DFT results

Calculations on a Zn atom (bonded to 4 O; 3.52 Å from the defect) at an O vacancy holding one H (charge +1; as H on metal; the missing O was bonded to 2 In, 1 Ga and 1 Zn; nearest metals Ga at 2.0 Å, In at 2.0 Å, In at 2.5 Å, Zn at 2.8 Å and Zn at 3.5 Å) in amorphous InGaZnO4 of low density (4.75 g/cm³) with LAK on r2SCAN geometries (remark: such values missed their lab check; a learned potential made the glass) yield a C_Q(⁶⁷Zn) of -18.8 MHz.